Sr6Bi3Sb in P21/c by r2SCAN with spin–orbit coupling -> spin splitting of the valence band 0.00 meV, spin-splitting parameter α of the valence band 0.00 eV Å, conduction-band spin splitting 0.00 meV, spin-splitting parameter α of the conduction band 0.00 eV Å
Fe1 Ni1 Sb2 Ti2 in R3m by r2SCAN with spin–orbit coupling -> spin splitting of the valence band 0.00 meV, spin-splitting parameter α of the valence band 0.08 eV Å, conduction-band spin splitting 14 meV